| compound | space group | system | theory | remark | result |
|---|---|---|---|---|---|
| perovskite-type SrTiO3 with 2 Na on the Sr sublattice and 1 vacancy on the O sublattice per 4 formula units | - | lowest-energy config. found, stress = 0, SG Cm, pseudocubic a ≤ b ≤ c | DFT (PBEsol) | the same calculation in PBEsol on the r2SCAN+rVV10 structure missed its lab check | ε∞ along a 5.30; high-frequency dielectric constant along b 4.87; ε∞ along c 4.62 |
| rhodium silicide (RhSi) | Pnma | randomly distributed Rh_Si substitutional defects, defect-to-lattice-site ratio 6.0:100, corresponding to 12% of the silicon positions | DFT (PBEsol) | many defects may have changed form on relaxing; a cell changed shape, which a film might not allow | crystallographic density Dx 8.57 g/cc; volume change relative to the perfect crystal with the same number of lattice sites (uncertainty at least 0.5 percentage points) 0.3 % |
| α-Al2O3 | R-3c | C on O's site, charge +1, spin 1/2, about C1 symmetry, nucleus: Al with 5 O at 1.87 to 2.02 Å and 1 C at 1.94 Å, 1.94 Å from the atom with the most spin | HSE06 hybrid DFT | this charge is never the stable one; the isotropic part lacks core polarization | ²⁷Al Fermi contact coupling A_iso -35.6 MHz; b(²⁷Al) = (A∥ − A_iso)/2 0.48 MHz |
| atomistic model 3 of SiO2 on the (001) surface of silicon | - | O atom (bonded to 2 Si at 1.61 to 1.62 Å with an angle of 136°; 5.3 Å into the amorphous SiO2 from the interface) in a stack | PBEsol ΔSCF on HSE06 geometries | atoms' shifts narrowly missed their lab check; one small model of the interface | O 1s CLS vs. mean BE inside a-SiO2 -0.04 eV; O 1s BE shift due to initial-state effects, relative to the average BE inside the a-SiO2 layer -0.04 eV; screening contribution to the O 1s binding energy shift relative to the average in the amorphous SiO2 interior 0.00 eV |
| methylated amorphous SiO2 as a model for SiOCH, with 2.8 Si–CH3 nm⁻² and 1.4 OH nm⁻² | - | reaction C-H* + RuO4 → C-(RuO4·H)* at a full inhibitor layer of octylphosphonic acid (bound by OctPO3H2 + OH* → PC8H18O3* + H2O; 0.7 per nm²), simulation cell cross-section 1.45 nm² | ωB97M-V//r2SCAN+rVV10 | not checked against measurements; one patch of a glass that a learned potential made; the slab may have a lower form | reaction energy before product desorption, relative to the separated reactants -2.19 eV |
| gaseous AlCpH2 | - | name: (cyclopentadienyl)dihydridoaluminium | r2SCAN-D4//ωB97X-D3(BJ) | not checked against measurements; the ion is at best metastable | adiabatic EA (anion rearranges during geometry optimization) 0.31 eV; VDE of the rearranged anion 1.35 eV |
| Br + In system (two neutral atoms in free space) | - | lowest state found, impact parameter b = 0, vs. Ecm | scalar-relativistic MP2 | not checked against measurements | closest-approach distance at 1000 eV 0.668 Å; closest-approach distance at 3000 eV 0.4718 Å |
| pristine (110) facet of Mo | - | ordered monolayer of the carboxylic acid C13H23F3O2 (R-COOH → RCOO* + ½ H2, R = 12,12,12-trifluorododecyl), areal density 4.77 nm⁻², 1-molecule supercell | BEEF-vdW on rev-vdW-DF2 geometries | this kind of calculation missed its lab check; such changes were mostly too negative; a carboxylate has bent over, and binds through its carbon too | work function change upon coating 0.73 eV |
| gas-phase reaction MoO2Br2 + SiH3OSiOSiH3 → MoO2(SiBr(OSiH3)2)Br | - | second reactant: a molecular model of a twofold Si, which is a silylene; surface modeled: silica | ωB97X-D3(BJ) | - | singlet TS entropy with respect to the isolated reactants (step 2 of 2, 298 K, 1 bar) -193.2 J/(mol K); ZPE(TS) − ΣZPE(separated reactants) for step 2 of 2 on the singlet path 5.4 kJ/mol |
| free-standing 2H-MoTe2 ML with Re at one Mo site and an H atom adsorbed beside it | - | - | HSE06 hybrid DFT | the same atoms are lower as another defect; such values missed their lab check | ε(1-/0) − Ev 1.28 eV; Ec − ε(1-/0) 0.29 eV; defect level ε(0/-1) with respect to the vacuum level -3.94 eV |
| aqueous-phase peroxyacetic acid oxidation of the Si-H bond in a Si(GeH3)(SiH3)2-H cluster representing SiGe | - | oxidation by a one-step mechanism, 1 mol dm⁻³ etchant, 3 explicit water molecules added | r2SCAN-D4/SMD//B3LYP-D4 | this method missed its lab check; the change with temperature is unreliable; B3LYP-D4 and ωB97M-V disagree, so the saddle may be misplaced | base-10 logarithm of the per-bond Eyring rate in s⁻¹ at 80 °C and an etchant concentration of 1 mol L⁻¹ 0.1 |
| rearranged form of bare β-Ga2O3(010), after replacing 10.2 O per nm² by S | - | reaction O(surface) + H2S(g) → S(surface) + H2O(g), 1.37 nm² cell | r2SCAN+rVV10 | not checked against measurements; a rebuilt layer, which a real surface needn't reach | mean ΔE_rxn from zero up to this coverage -0.55 eV; coverage-averaged reaction energy, 7.3 nm⁻² → this coverage 0.06 eV |
| non-crystalline HfO2 with 6.7 surface OH groups per square nanometer | - | HfI4 adsorbed on a full inhibitor layer of butanethiol (bound by BuSH + OH* → C4H9S* + H2O; 3.3 per nm²), less one molecule per cell,, simulation cell cross-section 1.19 nm² | r2SCAN+rVV10 | not checked against measurements; one patch of a glass that a learned potential made | adsorption energy for molecular (undissociated) adsorption, negative if favourable -1.59 eV |
| oxygen vacancy in amorphous gallium–zinc oxide (Ga:Zn atomic ratio 1:2) | - | 156-atom model no. 3 | r2SCAN meta-GGA | a learned potential made the glass; not checked against measurements; corrected for the glass's own relaxation | effective long-range hopping barrier with the deepest site as energy zero, charge +2 1.20 eV |
| amorphous indium gallium zinc oxide with an atomic ratio of In:Ga:Zn = 4:1:1 | - | In atom (bonded to 6 O; to 5 O without the defect; 3.69 Å from the defect) at interstitial H (charge +1; as a hydroxyl; nearest metals In at 2.6 Å, In at 2.6 Å, In at 2.7 Å, In at 3.2 Å and In at 3.5 Å) | LAK on r2SCAN geometries | such values missed their lab check, which had only other elements; a learned potential made the glass; the structure isn't a minimum in HSE06 | QCC C_Q for In-115 -235 MHz |
| breaking of the Si-N bond of the SiN_x model cluster SiF3-NH2 by the HF/H3O⁺ pair in water | - | 1 M pre-complexed etchant, +3 explicit H2O, associative route | PBE0-D3(BJ)/SMD//B3LYP-D4 | this method missed its lab check | Gibbs free energy change from the separated reactants to the product complex at 25 °C -87.5 kJ/mol |
| pristine copper (111) substrate | - | surface Cu atom (bonded to 9 Cu, and to C of the adsorbate; 0.1 Å above the adsorbate-free surface's top heavy atom; one of 3 alike) beside intact adsorbed CF, adsorbed at a surface density of 1.14 × 10¹⁴ per cm² | r2SCAN ΔSCF on r2SCAN+rVV10 geometries | its lab check passed, but had no case like this | Cu 2p3/2 core-level binding energy (CLBE, Fermi-level reference, aligned to one measured peak) 932.99 eV; Cu 2p3/2 binding energy shift relative to the substrate peak 0.18 eV; Cu 2p3/2 XPS shift due to initial-state effects, measured from the substrate's own peak 0.46 eV; final-state (screening) contribution to the Cu 2p3/2 binding energy shift from the substrate line -0.28 eV |
| gas-phase dissociation PMe⁻ → P⁻ + CH3 | - | - | ωB97M-V//ωB97X-D3(BJ) | not checked against measurements | 0 K dissociation energy 2.64 eV |
| fluorinated (111) surface of cubic bixbyite In2O3, 3.4 F atoms/nm² | - | ligand transfer F* + SiHCl(CH3)2 → Cl* + SiHF(CH3)2, which hands Cl to a top In atom (originally bonded to 3 O and 3 F), 1.78 nm^2 surface supercell | r2SCAN+rVV10 | - | q_Bader(In, reacting atom) at the TS 2.01 e; q_Bader(F, reacting atom) at the TS -0.86 e; q_Bader(Si, reacting atom) at the TS 2.91 e; q_Bader(Cl, reacting atom) at the TS -0.66 e |
| pristine Mo(110) against a β-Si3N4(0001) surface carrying 6.0 OH and 6.0 NH groups per nm² | - | initial uptake of MoCl5 after the inhibitor aniline (100 Pa; a layer with a one-molecule gap in each cell wherever it stays), partial pressure of the precursor: 10 Pa | transition-state theory on optB88-vdW//r2SCAN+rVV10 (no better than guessing on published processes) | r2SCAN+rVV10 missed its lab check on sticking probabilities; first steps on ideal surfaces, not a film's selectivity; the slab has a lower form; this approach missed its lab check on selectivity; uptake on Mo(110) may be too high; uptake on hydroxylated Si3N4 may be too high | log10(rate on Mo(110) / rate on hydroxylated Si3N4) at 400 °C 4.2; log10(rate on Mo(110) / rate on hydroxylated Si3N4) at 550 °C 4.2 |
| gas-phase reaction e + RuClBr2 → RuBr2 + Cl⁺ + 2e | - | - | PBE0-D3(BJ)//ωB97X-D3(BJ) | not checked against measurements | thermochemical threshold at 0 K 15.52 eV |
| the reaction Ir(CH2CHCH2)2* → Ir(CH2CHCH2)* + CH2CHCH2* on Ir(211) | - | - | rev-vdW-DF2 | this method puts whole depositions too far uphill | surface reaction energy ΔE, each adsorbate in its own cell -0.70 eV |
| reaction CoCp2* → Co(Cp)* + (Cp)* on Al/Co-terminated CoAl(110) | - | - | rev-vdW-DF2 | this method puts whole depositions too far uphill; the program warned about an electronic state | surface reaction energy ΔE, each adsorbate in its own cell -1.50 eV |
| amorphous Si3N4 with 4.3 F and 4.3 NH per nm² | - | aniline adsorbed, 1.16 nm² cell | r2SCAN+rVV10 | not checked against measurements; one patch of a glass that a learned potential made; the slab has a lower form | adsorption energy for molecular (undissociated) adsorption, negative if favourable -0.92 eV |